First-principles data

[B3LYP-D4/C-PCM] third transition state in the aqueous oxidation of the In-As bond of In(OH)2(H2O)-AsH2 (a cluster model of InAs) by H2O2 with H3O⁺, 3 further explicit waters, etchant at 1 mol/L, its parts already together, multistep oxidation; at this point: In-As breaks (remark: the vibrations don't confirm a saddle): indium–arsenic separation along the bond to the leaving group = 3.952 Å, magnitude of the imaginary vibrational frequency = 28 cm⁻¹